{"formula": "ordered Ta₀.₅Nb₀.₅WS₄", "case": "neutral vacancy on the W sublattice in a sheet, periodic cell with 36 atoms", "xc": "DFT (PBE)", "remark": "doubtful", "density of states within about 0.4 eV of the Fermi energy [states/eV per atom]": 0.501}
{"formula": "B27 TiSi", "case": "neutral vacancy on the Ti sublattice, periodic cell with 32 atoms", "xc": "r2SCAN meta-GGA", "density of states within about 0.4 eV of the Fermi energy [states/eV per atom]": 0.461}
{"formula": "Co1 Ni4 Si10", "sg": "Immm", "case": "substitutional In impurity at the Si site (next to 2 Co, 2 Ni and 6 Si), 10% In doping", "xc": "DFT-LDA", "remark": "doubtful: the average over energy may be far from the value at the Fermi level itself, and can even change the other way", "density of states within about 0.4 eV of the Fermi energy [states/eV per atom]": 0.257}
{"formula": "Cu1 Mg1", "sg": "Pm-3m", "xc": "rSCAN", "density of states within about 0.4 eV of the Fermi energy [states/eV per atom]": 0.276}
{"formula": "TaAsBr", "case": "Ge substituting for As in a sheet, 25% Ge", "xc": "DFT (PBE)", "density of states within about 0.4 eV of the Fermi energy [states/eV per atom]": 0.579}
{"formula": "Nb1 S1 Se7 W3", "sg": "P3m1", "xc": "DFT-LDA", "remark": "doubtful", "density of states within about 0.4 eV of the Fermi energy [states/eV per atom]": 0.222}
{"formula": "Fe3Ni4", "sg": "R3m", "xc": "DFT (PBE)", "density of states within about 0.4 eV of the Fermi energy [states/eV per atom]": 1.173, "spin polarisation near the Fermi level [%]": -51.77, "maximum spin magnetic moment on a single atom [μ_B]": 2.588}
{"formula": "Hf2 Si8 Ti3 W3", "sg": "Pmm2", "xc": "DFT (PBEsol)", "density of states within about 0.4 eV of the Fermi energy [states/eV per atom]": 0.531}
{"formula": "MoVS4", "sg": "P-6m2", "case": "Bi substituting for V, 1 in 4", "xc": "PBE+D3(BJ)", "density of states within about 0.4 eV of the Fermi energy [states/eV per atom]": 0.349, "net magnetic moment of the simulation cell (spin only) [μ_B]": 0.001, "maximum spin magnetic moment on a single atom [μ_B]": 0.001}
{"formula": "Mo1 Si4 Ta1 V2", "sg": "Pmm2", "xc": "DFT (PBEsol)", "density of states within about 0.4 eV of the Fermi energy [states/eV per atom]": 0.611}
{"formula": "NiCoO2", "sg": "R-3m", "xc": "TPSS", "density of states within about 0.4 eV of the Fermi energy [states/eV per atom]": 0.463}
{"formula": "Fe15 Zn1", "sg": "Pm-3m", "xc": "AM05", "density of states within about 0.4 eV of the Fermi energy [states/eV per atom]": 0.998, "spin polarisation near the Fermi level [%]": -1.89, "maximum spin magnetic moment on a single atom [μ_B]": 2.342}
{"formula": "dhcp Pd", "sg": "P6₃/mmc", "xc": "DFT (PBEsol)", "density of states within about 0.4 eV of the Fermi energy [states/eV per atom]": 1.781}
{"formula": "CuAl7", "sg": "P2/m", "case": "neutral C interstitial, 32-atom cell", "xc": "PW91", "density of states within about 0.4 eV of the Fermi energy [states/eV per atom]": 0.383}
{"formula": "Co2 Si2 Zr1", "sg": "Fmmm", "xc": "DFT (PBE)", "density of states within about 0.4 eV of the Fermi energy [states/eV per atom]": 0.596}
{"formula": "Sn2CSi", "sg": "P-4m2", "xc": "DFT (PBEsol)", "density of states within about 0.4 eV of the Fermi energy [states/eV per atom]": 0.144}
{"formula": "vaesite (NiS₂)", "case": "substitutional Sn impurity at the Ni site, 1/8 substitution", "xc": "DFT (PBEsol)", "density of states within about 0.4 eV of the Fermi energy [states/eV per atom]": 0.673}
{"formula": "Hf1 O5 W1", "sg": "Pm", "case": "substitutional N impurity at the O site (site 4 of 5), 10% N doping", "xc": "DFT (PBEsol)", "remark": "doubtful", "density of states within about 0.4 eV of the Fermi energy [states/eV per atom]": 0.208}
{"formula": "Ag1 Cu1 Sn1", "sg": "I4/mmm", "case": "substitutional Au impurity at the Cu site, 25% Au doping", "xc": "r2SCAN meta-GGA", "density of states within about 0.4 eV of the Fermi energy [states/eV per atom]": 0.315}
{"formula": "La1 Ni2 Si2", "sg": "Fmmm", "xc": "revPBE", "remark": "doubtful", "density of states within about 0.4 eV of the Fermi energy [states/eV per atom]": 0.717}
{"formula": "C1 Ge2 Si1", "sg": "P3m1", "case": "neutral vacancy on the C sublattice, periodic cell with 36 atoms", "xc": "SCAN", "density of states within about 0.4 eV of the Fermi energy [states/eV per atom]": 0.146}
{"formula": "Ag3 Ni3 Sn2", "sg": "P-4m2", "case": "substitutional Fe impurity at the Ni site (site 2 of 3), 8.33% Fe doping", "xc": "WC", "density of states within about 0.4 eV of the Fermi energy [states/eV per atom]": 0.573, "spin polarisation near the Fermi level [%]": -8.13, "net magnetic moment of the simulation cell (spin only) [μ_B]": 2.619, "maximum spin magnetic moment on a single atom [μ_B]": 2.562}
{"formula": "ordered SnS₁.₅Te₀.₅", "sg": "P3m1", "xc": "PBE+D3(BJ)", "density of states within about 0.4 eV of the Fermi energy [states/eV per atom]": 0.261}
{"formula": "rock salt SnP", "case": "neutral interstitial O atom, periodic cell with 32 atoms", "xc": "LAK", "density of states within about 0.4 eV of the Fermi energy [states/eV per atom]": 0.304}
{"formula": "Au1 Cu1 Sn2", "sg": "P312", "xc": "r2SCAN+D3(BJ)", "density of states within about 0.4 eV of the Fermi energy [states/eV per atom]": 0.326}
{"formula": "CoPtNi", "sg": "P3m1", "xc": "DFT (PBE)", "density of states within about 0.4 eV of the Fermi energy [states/eV per atom]": 1.155, "spin polarisation near the Fermi level [%]": -65.95, "maximum spin magnetic moment on a single atom [μ_B]": 1.833}
{"formula": "C1 Ge6 Si7", "sg": "Cm", "case": "substitutional Ga impurity at the Si site (site 3 of 7), 7.14% Ga doping", "xc": "DFT (PBE)", "density of states within about 0.4 eV of the Fermi energy [states/eV per atom]": 0.134}
{"formula": "O4 V1 W1", "sg": "P-6m2", "case": "substitutional N impurity at the O site (next to 3 V), 1/16 substitution", "xc": "PBE+D3(BJ)", "density of states within about 0.4 eV of the Fermi energy [states/eV per atom]": 0.235, "spin polarisation near the Fermi level [%]": -5.05, "net magnetic moment of the simulation cell (spin only) [μ_B]": 2.72, "maximum spin magnetic moment on a single atom [μ_B]": 0.694}
{"formula": "NaCl-type YSb", "case": "substitutional Ti impurity at the Y site, 1/16 substitution", "xc": "DFT (PBE)", "density of states within about 0.4 eV of the Fermi energy [states/eV per atom]": 0.235}
{"formula": "C3 Ge1 Si4", "sg": "P-43m", "case": "substitutional B impurity at the Si site, 1/32 substitution", "xc": "DFT-LDA", "remark": "doubtful", "density of states within about 0.4 eV of the Fermi energy [states/eV per atom]": 0.149}
{"formula": "Al5 Cu1 Mo2", "sg": "P4/mmm", "case": "substitutional vanadium impurity at the Mo site (next to 8 Al and 4 Cu), 12.5% V doping", "xc": "DFT (PBE)", "density of states within about 0.4 eV of the Fermi energy [states/eV per atom]": 0.240}
{"formula": "Mo3 Te8 Zr1", "sg": "Pm", "xc": "r2SCAN+SOC", "density of states within about 0.4 eV of the Fermi energy [states/eV per atom]": 0.477}